{"formula": "monoclinic As2Ba8N4PSbZn4", "sg": "Cm", "xc": "AM05", "remark": "doubtful: it includes the strain energy of another functional's geometry", "Ba4Zn2N2AsP–Ba4Zn2N2SbAs mixing energy (Pm endmembers as reference) [meV/atom]": -0.017}